HSE06 predicts that Li5ZnSnSb (R3m) has a theoretical least direct gap of 0.89 eV.
HSE06 predicts that CaBiO2Cl (P21/m) has a theoretical least direct gap of 4.96 eV.